At the r2SCAN level, Li2MgS4U (P2/m) shows an E_form of -1.68 eV atom⁻¹.
At the r2SCAN level, GeNiZn (I4/mmm) shows an E_form of -0.18 eV atom⁻¹.
According to r²SCAN+rVV10, Cl2Cu3O2 (P-1) has an E_form of -0.74 eV atom⁻¹.
At the r²SCAN+rVV10 level, C24H32Br2N4O6 (P-1) shows an E_form of -0.28 eV atom⁻¹.
According to r²SCAN+rVV10, Cs2GaAcI6 (C2/m) has an E_form of -1.48 eV atom⁻¹.
According to r2SCAN, As3La2MnRh4 (P-4m2) has an E_form of -1.00 eV atom⁻¹.
According to r²SCAN+rVV10, AcBiCdO (P4/nmm) has an E_form of -1.87 eV atom⁻¹.
At the r²SCAN+rVV10 level, AtBr2Y2 (C2/m) shows an E_form of -1.52 eV atom⁻¹.